{"compound": "ordered BaSe₀.₂₅Te₀.₇₅", "space_group": "Pmmm, no. 47", "method": "DFT-r2SCAN", "remark": "without LO-TO splitting", "maximum zone-center phonon frequency (no LO-TO splitting) [cm⁻¹]": 121}